First-principles data

GGA-PBEsol predicts that ordered In0.8Al0.2P0.8Sb0.2 in #44 has a calculated band gap of 0.3 eV.
revM11 predicts that CdPb5S2Se4 in #1 (at the lattice parameters of CdHg5S2Se4) has a calculated band gap of 4.6 eV.
HSE predicts that V5Rh6Ni in Immm (-3% uniaxial strain along [100]) has a calculated band gap of 0.0 eV.
LAK predicts that Pt4Ag2InGa in P4/mmm has a calculated band gap of 0.0 eV.
SG4 gives BeCd3Se2Te2 in #25 (at the lattice parameters of BeHg3Se2Te2) a calculated band gap of 0.6 eV.
HSE gives Cd2Mg3S3Se2 in Imm2 a calculated band gap of 2.8 eV.
HSE predicts that ordered Y3Sc0.5In0.5N4 in #10 (-1.5% (100) biaxial strain) has a calculated band gap of 1.4 eV.
HSE06+D3 gives AuAsS in #29 (+1.5% (001) biaxial strain) a calculated band gap of 1.0 eV.